Computed values

An O atom (bonded to 2 In, 1 Ga and 1 Zn; 3.45 Å from the defect) at an O vacancy with one H 2.6 Å away (charge -1; as H on metal; the missing O was bonded to 2 In and 2 Zn; the metals nearest to the vacant site are Zn at 1.6 Å, In at 1.9 Å, In at 2.1 Å, Zn at 2.5 Å and Zn at 3.5 Å) in amorphous multicomponent oxide with In, Ga and Zn cations in a mole ratio of 2:1:1 was studied in r2SCAN meta-GGA (remark: not checked against measurements; a learned potential made the glass; metals trap two of the electrons, and in HSE06 such forms are almost never as stable as charge +1; without the cell's charged background, about 0.2 eV higher per unit of positive charge; with the core hole its sign may differ), where its initial-state O 1s binding-energy shift (relative to its element's mean in the defect-free film) equals 0.62 eV and its initial-state O 1s binding-energy shift (relative to the same atom without the defect) equals -0.15 eV.
Within DFT (PBEsol), a single Y adatom on Al(100) (remark: the same calculation in r2SCAN+rVV10 missed its lab check on barriers) is found to have a hopping diffusion barrier in the easiest direction of 0.440 eV and a barrier for exchange with a surface atom of 0.311 eV.
The hydrogen-vacancy pair (H_i–V_Se) in sphalerite zinc selenide (-1 charge state, C_2v configuration) was studied in PBEsol at r2SCAN's lattice (remark: the cell may be too small), where its mean distance from H to 2 Zn neighbours (for the defect's H, 64-site cell, one k-point) equals 1.735 Å.
Within RPBE-D3(0) on r2SCAN+rVV10 geometries, one F atom on a free-standing trigonal prismatic (1H) WS2 monolayer with one top-plane S atom removed (arriving from the lower side, at its landing site) is found to have a net spin moment of 1 μB.
the gas-phase conversion of RuOF4 to RuO(CH3O)F3 via protonolysis by CH3OH with release of HF was studied in ωB97M-V//ωB97X-D3(BJ) (remark: this method missed its lab check on transition metals' reaction enthalpies), where its reaction enthalpy at 298 K equals -49.0 kJ/mol, its Gibbs energy of reaction at 100 °C and 1 bar equals -43.8 kJ/mol, its Gibbs energy of reaction at 200 °C and 1 bar equals -42.6 kJ/mol, its Gibbs energy of reaction at 300 °C and 1 bar equals -41.5 kJ/mol and its Gibbs energy of reaction at 400 °C and 1 bar equals -40.6 kJ/mol.
the reaction chd* → cyclo[CH2CHCHCHCHCH]* + H* on Si/Ti-terminated Ti5Si3(0001) (chd: 1,3-cyclohexadiene) was studied in rev-vdW-DF2 (remark: the program warned about an electronic state), where its C-H distance in the transition state (breaking bond) equals 1.67 Å, its magnitude of the transition state's imaginary frequency (rigid slab) equals 844 cm-1, its net Bader charge on the adsorbate in the transition state equals -1.00 e and its zero-point correction to the forward barrier equals -0.19 eV.
Within DD-PBE0 on HSE06 geometries, the gallium-gallium pair (Ga_As–Ga_As) in zinc-blende gallium arsenide (space group F-43m, #216) (charge +1, spin 1/2, about Cs symmetry, nucleus: Ga with 2 As at 2.42 Å and 2 Ga at 2.43 to 2.63 Å, 2.63 Å from the atom with the most spin) (remark: the ground state is unsure) is found to have a net spin on the atom (in its Voronoi cell) of 0.003 electrons.
Within HSE06 hybrid DFT, antimony substituting for lanthanum (Sb_La) in A-type lanthanum oxide (total magnetic moment 1 μB for q = -1 and 0 μB for q = -2, metastable configuration at q = -2) (remark: one charge is never the lowest (negative U)) is found to have a transition level above valence band (-1/-2) of 3.71 eV and a transition level below conduction band (-1/-2) of 1.53 eV.
Within rev-vdW-DF2, the band of the symmetric C-H stretch of CH3 bonded to Si (3 modes per cell) at the reacting site after the step S-H* + SiMe3(NMe2) → S-SiMe3* + HNMe2 on zinc-blende ZnS(110), with one H2S for each top Zn, a third of them split into SH and H (1.2 nm² cell) (remark: the product may have lower forms) is found to have a harmonic wavenumber (intensity-weighted mean) of 2933 cm-1.
diffusion of the interstitial O along the coincidence interface of tetragonal MoSi2(110) with Ti(0001) (domain matching at 4:9 surface unit cells, 0.1° twist, Ti carrying strains of 2.8% and 2.5%) was studied in r2SCAN meta-GGA (remark: this method missed its lab check; an idealized interface; the defect probably lies lower away from the interface), where its migration barrier (along [-111]) equals 1.79 eV, its migration barrier (in the plane, perpendicular to [-111]) equals 1.79 eV, its migration barrier in the easiest direction minus the bulk's equals 0.94 eV and its migration barrier in the easiest direction minus the bulk's, plus the segregation energy equals -4.93 eV.
Within r2SCAN+rVV10, the band of the Mo-O stretch of O bonded to Hf and Mo (one mode per cell) at the reacting site after the step O-H* + O-MoO2Cl* → (O)2MoO2* + HCl (earlier: MoO2Cl2 binds at O-H and loses Cl as HCl) on hydroxylated (001) surface of monoclinic HfO2 with 7.6 bridging OH groups per nm² (slab model with a cell area of 1.1 nm²) (remark: such values missed their lab check in r2SCAN+rVV10; the product may have lower forms) is found to have a harmonic wavenumber of 832 cm-1 and a harmonic wavenumber with D in place of H of 831 cm-1.
An oxygen interstitial (O_i) in NiSi2 (nickel disilicide) (space group Fm-3m, #225) (most favorable position, O surrounded by 2 Si and 1 Ni atoms) was studied in r2SCAN meta-GGA (remark: rough, from a coarse k-mesh), where its relaxation volume equals 13.0 Å³.
The sulfur-bismuth pair (S_Ge–Bi_Ge) in diamond-cubic germanium (space group Fd-3m, #227) (most favourable atomic arrangement for each defect charge) was studied in HSE06 hybrid DFT (remark: a charge isn't stable at this strain), where its change in formation energy at +1% strain under uniaxial stress along [110] in the most favourable orientation (charge -1, Fermi level at the valence band top) equals -140 meV.
[Sn(NH2OH)(OH)(H2O)2]⁺ dissolved in water (distorted seesaw, singlet, ligand bound by 1 O on N, protonated at amine N; ligand, in any protonation state: hydroxylamine) was studied in B3LYP-D4/C-PCM with no outer waters, where its highest harmonic wavenumber equals 3823 cm-1.
The band of the scissor of CH2 bonded to C and N (mixed with the antisymmetric deformation of CH3 bonded to C; antisymmetric deformation of CH3 bonded to N; the lower in wavenumber of 2 such; one mode per cell) at the reacting site before the step O-H* + (O)2Hf(NEtMe)2* → (O)3Hf(NEtMe)* + HNEtMe (earlier: Hf(NEtMe)4 binds at O-H and loses NEtMe as HNEtMe, then the grafted group loses NEtMe as HNEtMe to another O-H) on amorphous SiO2 with 4.1 OH per nm² (1.5 nm² cell) was studied in rev-vdW-DF2 (remark: not checked against measurements; one small patch, and a learned potential made the glass), where its infrared intensity (per cell, field normal to the surface) equals 0.5 km/mol.
Within DFT (PBEsol), lithium substituting for zinc (Li_Zn) in ZnInGaO4 (indium gallium zinc oxide) (space group R3m, #160) (ordered host, defect in charge state -1) is found to have an on-site force constant of Li (softest direction) of 3.8 eV/Å², an on-site force constant of Li (intermediate direction) of 3.9 eV/Å² and an on-site force constant of Li (stiffest direction) of 3.9 eV/Å².
Within LAK on r2SCAN geometries, a Zn atom (bonded to 4 O at 1.86 to 2.02 Å) in amorphous In-Ga-Zn oxide (In:Ga:Zn = 2:1:2) (defect-free, quenched sample 6) (remark: such values missed their lab check; a learned potential made the glass) is found to have a quadrupole coupling C_Q of ⁶⁷Zn of -23.0 MHz.
The scandium-carbon pair (Sc_Si–C_Si) in 4H-silicon carbide (most favourable atomic arrangement for each defect charge) was studied in DD-r2SCAN (remark: not checked against measurements), where its lowest principal value of the elastic dipole (positive if it expands the crystal) (charge -1, Fermi level at the valence band top) equals -3.1 eV, its middle principal value of the elastic dipole (positive if it expands the crystal) (charge -1, Fermi level at the valence band top) equals -1.6 eV and its highest principal value of the elastic dipole (positive if it expands the crystal) (charge -1, Fermi level at the valence band top) equals 4.3 eV.
Within r2SCAN ΔSCF on r2SCAN+rVV10 geometries, an O atom (in C4H10O2Sb; bonded to C and Sb; one of 2 alike) of the adsorbed product of the step N-H* + Sb(OEt)3 → N-Sb(OEt)2* + EtOH on NH2- and NH-covered beta-phase Si3N4(0001) (6.0 and 6.0 per nm², respectively) (at a coverage of 0.67/nm²) (remark: its lab check passed, but had no case like this; the product may have lower forms; less sure, as electrons probably drifted into a level that the hole pulls down) is found to have a core-level O 1s binding energy (from the vacuum level of the adsorbate-free surface, calibrated to one measured line) of 535.31 eV.
Within binary-encounter-Bethe (BEB) theory on G0W0 levels//ωB97X-D3(BJ), gaseous CrF5 (name: chromium pentafluoride) (remark: not checked against measurements) is found to have an electron-impact ionization rate coefficient (Maxwellian electrons, kT = 2 eV) of 2e-17 m³/s, an electron-impact ionization rate coefficient (Maxwellian electrons, kT = 3 eV) of 3.6e-16 m³/s, an electron-impact ionization rate coefficient (Maxwellian electrons, kT = 5 eV) of 4.4e-15 m³/s and an electron-impact ionization rate coefficient (Maxwellian electrons, kT = 10 eV) of 3.6e-14 m³/s.
gaseous LuI (name: lutetium monoiodide) was studied in binary-encounter-Bethe (BEB) theory on G0W0 levels//ωB97X-D3(BJ) (remark: not checked against measurements), where its total electron-impact ionization cross section at 8 eV equals 0.413 Å², its total electron-impact ionization cross section at 10 eV equals 1.26 Å², its total electron-impact ionization cross section at 12 eV equals 2.88 Å², its total electron-impact ionization cross section at 15 eV equals 5.07 Å², its total electron-impact ionization cross section at 20 eV equals 7.54 Å² and its total electron-impact ionization cross section at 30 eV equals 10.1 Å².
Within r2SCAN meta-GGA, iridium substituting for boron (Ir_B) in ZrB2 (zirconium diboride) (space group P6/mmm, #191) is found to have a Bader charge of Ir of -1.75 e, a magnetic moment of Ir of 0 μB, a relaxation volume of 17.6 Å³, a shortest Ir-B distance of 2.03 Å and a shortest Ir-Zr distance of 2.64 Å.
the second transition state in Si-O bond breaking of Si(OSiH3)(OH)2-OSiH3 (a SiO2 cluster) by H3O⁺-driven acid hydrolysis in water (1 further explicit water, etchant at 1 mol/L, associative path; at this point: Si-O breaks and H transfer) was studied in B3LYP-D4/C-PCM, where its Si-O distance (bond to the leaving group) equals 2.263 Å and its magnitude of the imaginary frequency equals 139 cm-1.
Within HSE06 hybrid DFT, an As dangling-bond site (back-bonded to one As, one Ga and one In) with the As replaced by O, near the Al2O3/As-terminated In0.5Ga0.5As(001) interface (1.3 Å inside In0.5Ga0.5As from interface 2, where its bottom As-terminated (001) surface meets Al2O3) (remark: one site in one model; the defect moves or rebonds away from this site) is found to have a net spin moment (charge state +2) of 0.00 μB, a length of the O atom's shortest bond, to As (charge state +2) of 1.912 Å and an intrinsic atomic orbital (IAO) charge of the O atom (charge state +2) of -0.72 e.